First-principles data

We ran transition-state theory on rev-vdW-DF2//r²SCAN+rVV10 (no better than guessing on published processes) on the initial uptake of trimethylgallium after the inhibitor aniline (100 Pa; a layer with a one-molecule gap in each cell wherever it stays) on bare Mo(110) surface relative to amorphous Al$_{2}$O$_{3}$ with 7.2 OH nm⁻² (10 Pa precursor partial pressure) (remark: this method missed its lab check on sticking probabilities; first steps on ideal surfaces, not a film's selectivity; one patch of a glass that a learned potential made; the slab has a lower form; this approach missed its lab check on selectivity; uptake on Mo(110) may be too high) and found that its base-10 logarithm of the uptake rate on Mo(110) relative to Al$_{2}$O$_{3}$ at 150 °C is 0.0 and its base-10 logarithm of the uptake rate on Mo(110) relative to Al$_{2}$O$_{3}$ at 250 °C is 0.0.